| compound | symmetry | method | result |
|---|---|---|---|
| AlCuCoV | F-43m, no. 216 | DFT (r2SCAN) | mean Bader charge (V) 0.99 e; mean Bader charge (Co) -1.59 e; mean Bader charge (Cu) -1.10 e; mean Bader charge (Al) 1.70 e |
| Ni5Rh5Pt2 | C2/m | DFT (r2SCAN) | net moment 0.8 μB/atom |
| Al2Au2Ba | I4/mmm, no. 139 | DFT (r2SCAN) | interband ε2 (0.5 eV) 22; interband ε2 (0.75 eV) 14; interband ε2 (1 eV) 13; interband ε2 (1.25 eV) 19; interband ε2 (1.5 eV) 19; interband ε2 (2 eV) 24 |
| Sn3Pd2RuMg3 | P-62m, no. 189 | DFT (r2SCAN) | plasma frequency 3.93 eV; rms Fermi velocity 5.46 ×10⁵ m/s; resistivity times mean free path 19.6 ×10⁻¹⁶ Ω m²; lowest plasma frequency 3.15 eV; highest plasma frequency 4.27 eV; resistivity times mean free path along best axis 17.4 ×10⁻¹⁶ Ω m² |
| LiHf2VF11 | C2/m | r2SCAN+U | net moment 0.0 μB/atom |
| PuLiKBr6 | P-31c, no. 163 | r2SCAN+U | site moments (Pu) 4.03 μB; site moments (Br) -0.04 μB |
| CaBi2O6Te | R3, no. 146 | hybrid DFT (HSE06) | calculated band gap 3.4 eV |
| Sn3WP6O24 | R3, no. 146 | DFT (r2SCAN) | electron mass (in the ab plane) 18 m_e; electron mass (along c) 22 m_e |
| CdCu2GeTe2Se2 | Fmm2, no. 42 | r2SCAN+rVV10 | electrons per atom (filled shells, Ge 4p) 2.3; electrons per atom (filled shells, Te 5s) 1.8; band centre from the Fermi level (filled shells, Te 5s) -11.82 eV; electrons per atom (filled shells, Te 5p) 4.6; band centre from the Fermi level (filled shells, Te 5p) -3.31 eV; electrons per atom (filled shells, Se 4p) 4.7 |
| Nb3CoAl3Si2 | P-62m | DFT (r2SCAN) | states at the Fermi level 0.38 per eV per atom |
| Ta2Eu3N6 | I4/mmm, no. 139 | DFT (r2SCAN) | field gradient Vzz (Ta) 40.3 ×10²¹ V/m²; field gradient's asymmetry (Ta) 0.00; quadrupole coupling size (Ta) 3086 MHz; highest NQR line (Ta) 661 MHz |
| Am3CmZr4O14 | R-3m, no. 166 | DFT (r2SCAN) | site moments (Am) 5.41 μB; site moments (Cm) -6.37 μB |
| UGaLiBr6 | P-31c, no. 163 | r2SCAN+U shifted to the HSE06 gap | refractive index at long wavelengths 1.96; electronic permittivity 3.83; refractive index at 589 nm 2.05; birefringence at long wavelengths 0.018; birefringence at 589 nm 0.036; onset of direct absorption at 1 per μm 2.45 eV |
| InAg2Y | Fm-3m, no. 225 | DFT (r2SCAN) | energy of formation -0.4 eV/atom |
| La3Ag2Ga9 | Immm | DFT (r2SCAN) | interband ε2 (3 eV) 17; interband ε2 (5 eV) 6.6 |
| tetrachloroplumbane | C2/c, no. 15 | r2SCAN+rVV10 | nearest neighbours (Pb–Cl) 2.40 Å |
| Pb2Tl2Se3 | C2/m, no. 12 | r2SCAN+rVV10 | electron mass (at 3° from [10−1]) 0.15 m_e; electron mass (at 28° from the normal to the ab plane) 0.18 m_e; electron mass (along b) 0.23 m_e |
| InY3N | Pm-3m, no. 221 | DFT (r2SCAN) | interband ε2 (3 eV) 9.8; interband ε2 (5 eV) 6.2 |
| Al24Pt9Er4 | P-1, no. 2 | DFT (r2SCAN) | elastic constant (C11) 268 GPa; elastic constant (C12) 97.3 GPa; elastic constant (C13) 62.7 GPa; elastic constant (C22) 267 GPa; elastic constant (C23) 65.3 GPa; elastic constant (C33) 249 GPa |
| octalithium stannate | R-3, no. 148 | r2SCAN shifted to the HSE06 gap | refractive index at 589 nm (across c) 1.72; refractive index at 589 nm (along c) 1.75 |
| CuNa2RbO2 | I4mm, no. 107 | r2SCAN with spin–orbit coupling | valence spin splitting 0.00 meV; conduction spin splitting 0.00 meV |
| Al3Ti2 | Fdd2, no. 43 | DFT (r2SCAN) | elastic constant (C11) 262 GPa; elastic constant (C12) 35.8 GPa; elastic constant (C13) 61.1 GPa; elastic constant (C22) 249 GPa; elastic constant (C23) 67.1 GPa; elastic constant (C33) 221 GPa |
| TiLaAs | P4/nmm, no. 129 | DFT (r2SCAN) | electrons outside the atoms per formula unit 0.03 |
| Pd2Zn4GaAl | P-6m2 | DFT (r2SCAN) | calculated band gap 0.0 eV |